First-principles data

[DFT-r2SCAN] GaMoW (#107): V/N = 15.3 Å^3/atom
[mBEEF] Mg3Pd4Ta (#123), constrained to the Mg3HfPd4 lattice: DOS within ~0.2 eV of EF = 0.619 states/eV per atom
[DFT-HSE06] MnPtNi4 (P2/m): V/N = 12.6 Å^3/atom
[DFT-r2SCAN] V3MoSi2 (Cmmm), on the lattice of Ti3MoSi2: lowest ω_opt(Γ) (< 0 if imaginary) = 143.6 cm⁻¹